DFT results

1. NaLiSe in P6₃/mmc: PBE ρ 2.93 g/cm³, E_compound − E_competing phases 49 meV per atom, crystal binding energy relative to isolated atoms 2.90 eV per atom